trigonal Zn2MgSe3 in P3m1 by BEEF-vdW → elastic Debye temperature 255.5 K
tetragonal SnCeO4 in P4/mmm, 1:1 superlattice by r²SCAN → electron effective mass 0.31 m_e
rhombohedral LaBaTe2 in R-3m, (0001) biaxial strain, ε = +2% by r²SCAN → calculated band gap 0.00 eV
Mg3HgZn4S8 in P3m1 by HSE → calculated smallest direct gap 2.202 eV, hole mass (harmonic mean over directions) 0.615 m_e